Task: estimate the LAK on r2SCAN geometries result for an In atom (bonded to 5 O and 1 H; to 5 O without the defect; 1.82 Å from the defect) at interstitial H (charge -1; as H on metal; nearest metals Zn at 1.6 Å, In at 1.8 Å, Zn at 2.4 Å, Zn at 2.9 Å and Zn at 3.1 Å) in non-crystalline In-Zn oxide of metal composition In:Zn = 1:2 (remark: such values missed their lab check, which had only other elements; a learned potential made the glass; usually not the lowest form at this charge).
Answer: ¹¹⁵In quadrupolar coupling constant C_Q -280 MHz